Within r²SCAN, SrCaMg2In2 (P-3m1) is found to have an indium electric field gradient (V$_{zz}$) of 14.3 ×10²¹ V/m², an EFG asymmetry parameter η at the In site of 0.00, a magnitude of C$_Q$(In) of 266 MHz and a max. NQR freq. (In) of 44.4 MHz.
Sc$_3$Mg$_2$Ag$_4$ (P$\bar{3}$m1) was studied in r²SCAN, where its shortest Mg–Ag bond length equals 2.80 Å and its shortest Sc–Ag bond length equals 2.84 Å.
Within r²SCAN, Zr2TiAgO (P4/mmm) is found to have a spectral width of the hyperbolic regime of 0.00 eV and an interband ε$_2$ averaged over 800–2500 nm of 36.
NiPt$_2$Zn (P4/mmm) was studied in r²SCAN, where its K$_0$ equals 213 GPa.